We ran r2SCAN on HSE06 geometries on the complex formed by S at the O position and W at the Hf position in monoclinic hafnium oxide (space group P2$_{1}$/c, monoclinic) (charge -1, spin 3/2, on the O site with 3 Hf at a mean 2.08 Å, about C1 symmetry, nucleus: S with 1 W at 2.29 Å and 2 Hf at 2.40 to 2.49 Å, part of the defect, 2.29 Å from the atom with the most spin) (remark: the isotropic part lacks core polarization) and found that its A$_{iso}$(³³S) is -2.61 MHz and its anisotropic ³³S hyperfine parameter b (A∥ = a + 2b) is -0.92 MHz.